Calculated properties

* trigonal CrRu₄NbN₆ (P3̄m1, trigonal): PET-OMat-S (machine-learned potential) enthalpy of formation 0.2 eV per atom
* rhombohedral barium magnesium fluoride (R3̄m, rhombohedral): DFT-PBEsol enthalpy of formation -3.5 eV per atom